First-principles data

r2SCAN+rVV10 run on bare rutile TiO2(110), ligand transfer O* + PCl3 → O-PCl2* + Cl*, which hands Cl to a top Ti atom (originally bonded to 5 O), 1.15 nm² cell (remark: its electronic state is in doubt; other bonds change too; sensitive to the slab's thickness; the saddle covers only a later part of the step) finished: q_Bader(Ti, reacting atom) at the TS = 2.32 e, q_Bader(O, reacting atom) at the TS = -1.41 e, q_Bader(P, reacting atom) at the TS = 3.22 e, q_Bader(Cl, reacting atom) at the TS = -0.55 e
r2SCAN+rVV10 run on clean TiN(100), reaction SiH3(NiPr2) → SiH3* + NiPr2* (dissociative adsorption), 1.16 nm² surface cell (remark: its electronic state is in doubt) finished: Bader charge of reacting Ti (TS) = 1.98 e, Bader charge of reacting Si (TS) = 2.86 e, Bader charge of reacting N (TS) = -1.16 e